[r²SCAN+U+rVV10] RbCoBr3 (P63/mmc, no. 194): mean Bader basin volume (Rb) = 29.0 Å³, mean Bader basin volume (Co) = 11.2 Å³, mean Bader basin volume (Br) = 34.9 Å³
[r²SCAN+rVV10] ZrInBi (P4/nmm, no. 129): volume = 26 Å³ per atom